Computed values

Formula, Symmetry, Case, Functional, Remark, Result
zinc-blende BP, F-43m, "O on P's site, charge -1, O relaxed off the site", HSE06, "from a small supercell, whose images affect the defect strongly", distance from O to B (the 2 nearest B among the neighbors of O and of its starting site) 1.47 Å; stretching force constant between O and B (the 2 nearest B among the neighbors of O and of its starting site) 12.7 eV/Å²; distance from O to B (the 3rd to 4th nearest B among the neighbors of O and of its starting site) 2.52 Å; stretching force constant between O and B (the 3rd to 4th nearest B among the neighbors of O and of its starting site) -0.5 eV/Å²
B1-phase AlN with Mg occupying 25% and Hf occupying 25% of cation sites, -, "stress-free, one quasi-random Al24Mg12Hf12N48 cell", r²SCAN+rVV10, -, mean Bader charge of Al 2.52 e; mean Bader charge of Hf 2.39 e; mean Bader charge of Mg 1.71 e; mean Bader charge of N -2.29 e
amorphous In3GaZn2O8 with an amorphous HfO2 overlayer, -, In atom (bonded to 5 O at 2.06 to 2.20 Å; 2.6 Å from the defect's centre; 3.2 Å into the amorphous In3GaZn2O8 from the interface) at N on O's site with added H (charge +3; spin moment 1 μB; 1.8 Å into the amorphous In3GaZn2O8 from the interface) in a stack, r²SCAN ΔSCF on HSE06 geometries, atoms' shifts narrowly missed their lab check; one small model of the interface; the mean of any spin-split line; includes a wider rearrangement of the stack; atoms move off their sites; a lower structure may be missing, core-level In 3d binding-energy shift (relative to the mean line inside the amorphous In3GaZn2O8 without the defect) 0.51 eV
HF + bare rutile GeO2(110) system, -, "coverage 0.93 per nm², reacted: split into F (on Ge) and H (on O), 1 F-H bond opened", r²SCAN+rVV10, -, net Bader charge on the adsorbate's original atoms -0.09 e; vacuum level shift on adsorption -0.09 eV
shorted metal-ferroelectric-metal structure of Pca2_1 Hf0.5Zr0.5O2(001) with W(110) as top and bottom electrodes, -, "8 cation planes thick, ordered alloy, bcc W strained to fit the film, abrupt single-domain model, polarization counted from cubic fluorite, with 1/2 O added and 1/2 H added for each outermost cation at its top interface, at the top electrode", LDA on r²SCAN+rVV10 geometries, the same calculation in r2SCAN+rVV10 missed its lab check; includes any change in the interface's bonding, change in the electron barrier on polarization switching (pointing away from the electrode minus toward it) 0.01 eV
wurtzite GaN, "P63mc, hexagonal", "calcium-vacancy pair (Ca_Ga–V_N), net spin 0 μB at charge +2 and 1 μB at charge +1", DD-r²SCAN, such values missed their lab check, vertical emission energy if radiative (electron capture at charge +2) 1.68 eV; vertical photoionization energy (electron release from charge +1) 3.44 eV; vertical emission energy if radiative (hole capture at charge +1) 0.25 eV; vertical photoionization energy (hole release from charge +2) 2.01 eV
gaseous SeCl(SMe), -, -, PBE0-D3(BJ), -, Se-Cl distance (centre to ligand) 2.195 Å; Se-S distance (centre to ligand) 2.130 Å; intrinsic atomic orbital charge on the central Se 0.22 e; Bader charge on the central Se 0.41 e
amorphous indium gallium zinc oxide with an atomic ratio of In:Ga:Zn = 5:1:3, -, "In atom (neighbours O at 2.07, 2.10, 2.15, 2.16 and 2.17 Å; nearest metal Zn at 2.97 Å; 5.2 Å from the defect) at an O vacancy (charge +1; the missing O was bonded to 2 In and 2 Zn; nearest metals Zn at 2.0 Å, Zn at 2.0 Å, In at 2.5 Å, In at 2.7 Å and Zn at 2.8 Å)", HSE06 on r²SCAN geometries, a learned potential made the glass; it may ionize in a larger cell; this form is never the stable one in HSE06, net s spin on the atom (in its PAW sphere) 0.003 electrons; net p spin on the atom (in its PAW sphere) 0.002 electrons; net d spin on the atom (in its PAW sphere) 0.000 electrons